Computed values

Formula  Symmetry  Theory  Electron effective mass [electron masses]
Rb2(NH3)2C2  C2/m  r2SCAN  1.00
cubic CdF6MnRb2  Fm-3m, #225  r²SCAN+U  0.51
triclinic C16H15BrN2O  P-1, #2  r²SCAN+rVV10  8.70
monoclinic BiF7Rb2  C2/c, #15  r2SCAN  1.40
orthorhombic Cs3O4Rh2  Cmcm, #63  r2SCAN  1.50
trigonal F9N2Rb3  P321, #150  r²SCAN+rVV10  2.90
C4H4CdN6S4  C2/c  r²SCAN+rVV10  2.30
orthorhombic As6Sn2Sr5  Pbam, #55  r²SCAN+rVV10  0.18